First-principles data

According to r²SCAN, substitutional Cr on the Zn site (Cr_Zn) in ordered Mg0.25Zn0.75Se (P-43m, no. 215) (alloy with ordered site occupancies) has a local moment on the Cr atom (charge 0, in its PAW sphere) of 3.37 μB and a local moment on the Cr atom (charge -1, in its PAW sphere) of 3.75 μB.